Cd$_5$S$_2$Se$_3$ (100) (space group I$\bar{4}$m2, No. 119) (film 4.2 angstroms in thickness) was studied in r²SCAN+D3(BJ), where its surface energy σ equals 0.45 J/m².

Within PET-MAD-S 1.6 (machine-learned potential), CsBeF$_3$ (001) (space group P2$_1$2$_1$2$_1$, No. 19) (film 12.9 angstroms in thickness) (remark: doubtful) is found to have a surface energy σ of 0.17 J/m².

Within r²SCAN, Ta$_4$CoSi (100) (space group I422, No. 97) (film 12.2 angstroms in thickness) is found to have a WF of 3.56 eV.

A cobalt-on-palladium substitution (CoPd) in PdCuGaO$_4$ (space group Imma, No. 74) (1 in every 4 substituted) was studied in r²SCAN+rVV10, where its energy of substitution equals -2.05 eV.

Within r²SCAN, Pb$_2$RuBiO$_6$ (001) (space group P2$_1$/c, No. 14) (film 8.3 angstroms in thickness) (remark: not the ground state) is found to have a surface energy σ of 0.44 J/m².

Within SevenNet-l3i5 (machine-learned potential), a neutral zirconium vacancy (VZr) in Mg$_3$Zr (space group P6$_3$/mmc, No. 194) (Zr-rich case, periodic cell with 24 atoms) is found to have an energy of formation of 0.42 eV.

Within r²SCAN, a bromine-on-oxygen substitution (BrO) in NiAs-type barium monoxide (doped with 2.78% bromine) is found to have a lattice parameter a of 3.810 angstrom, a lattice constant c of 6.669 angstrom, an avg. dopant–NN distance (6 neighbors) of 3.061 angstrom and a ΔV/V (per-atom volumes) of 2.047 %.

Within r²SCAN, a neutral O vacancy (site 2 of 8) in Mg3Ga2SnO8 (space group Cm) (28-atom cell, from the pure elements) is found to have an energy of formation of 5.04 eV.

An antimony-on-germanium substitution (SbGe) in GeAs$_2$Te$_4$ (space group R$\bar{3}$m, No. 166) (1 in every 4 substituted) was studied in HSE06, where its calculated maximum gap around the Fermi energy equals 0.391 eV and its calculated energy gap between occupied and unoccupied states equals 0.000 eV.

Within HSE12, a neutral phosphorus vacancy (VP) (site 3 of 4) in InAl$_3$P$_4$ (space group Pc, No. 7) (32-atom host supercell) is found to have a calculated maximum gap around the Fermi energy of 1.133 eV, a calculated energy gap between occupied and unoccupied states of 0.293 eV, a net spin magnetisation per cell of 1 Bohr magnetons and a maximum local spin moment of 0.080 Bohr magnetons.

CaMo$_2$O$_6$ (space group C2/m, No. 12) was studied in BLYP, where its maximum local spin moment equals 0.806 Bohr magnetons.

Rb$_2$GeClBr$_3$ (space group Immm, No. 71) was studied in PET-OMat-S (machine-learned potential), where its bulk modulus K equals 16 GPa.

Neutral antisite yttrium on the aluminum sublattice (YAl) in YZn$_2$Al$_2$ (space group I4/mmm, No. 139) (25-atom host supercell, chemical potentials taken from the elemental phases) was studied in r²SCAN, where its energy of formation equals 2.22 eV.

Within PBEsol, Y$_6$GaTe$_5$ (010) (space group C2/m, No. 12) (film 19.2 angstroms in thickness) is found to have a surface energy σ of 0.75 J/m².

Within PBEsol, Rh$_2$ZnSn$_4$ (space group R$\bar{3}$m, No. 166) is found to have a bulk modulus K of 95 GPa.

tetragonal zircon bismuth orthovanadate (100) (space group I4$_1$/amd, No. 141) (film 7.3 angstroms in thickness) was studied in PET-OMat-S+D3(BJ) (machine-learned potential), where its surface energy σ equals 0.51 J/m².

Within PET-OMat-S (machine-learned potential), Mg$_8$SeTe$_7$ (space group Pmm2, No. 25) is found to have a bulk modulus K of 35 GPa.

The (001) surface of Zr5Te4 (space group I4/m) (7.6 Å film) was studied in TASK, where its WF equals 3.17 eV.

Within HSE06, a silver-on-germanium substitution (AgGe) in Mn$_3$Ge (space group P6$_3$/mmc, No. 194) (doped with 25% silver) is found to have a mean density of states in a window of roughly ±0.4 eV centred on E$_F$ of 0.428 states/eV per atom, a DOS spin polarization near E$_F$ of -43.21 %, a net spin magnetisation per cell of 51.6 Bohr magnetons and a maximum local spin moment of 4.372 Bohr magnetons.

Within r²SCAN, C substituting for B in Ba3Pt7B2 (space group C2/m) (1 in 6) is found to have an energy of substitution of 1.79 eV.

Within r²SCAN, a silicon-on-tin substitution (SiSn) in kesterite copper zinc tin sulfide (1 in every 5 substituted) is found to have a lattice parameter a of 5.379 angstrom, a lattice constant c of 10.74 angstrom, an avg. dopant–NN distance (4 neighbors) of 2.168 angstrom and a ΔV/V (per-atom volumes) of -1.976 %.

Within r²SCAN, CdHg$_2$SSe$_2$ (100) (space group Cmc2$_1$, No. 36) (film 19.2 angstroms in thickness) is found to have a valence band maximum below the vacuum level of 5.78 eV.

Within r²SCAN, a tin-on-gallium substitution (SnGa) (site 1 of 3) in Ga$_3$Al$_5$P$_7$As (space group R3m, No. 160) (1 in every 9 substituted) is found to have a lattice parameter a of 3.901 angstrom, a lattice constant c of 76.32 angstrom, an avg. dopant–NN distance (4 neighbors) of 2.541 angstrom and a ΔV/V (per-atom volumes) of 1.074 %.

Ba3Sr2CaPd3Ag3 (space group C2) was studied in r²SCAN, where its polycrystalline transverse sound velocity equals 1.636 km s⁻¹ and its Debye temperature Θ$_D$ from the average sound velocity equals 174.0 K.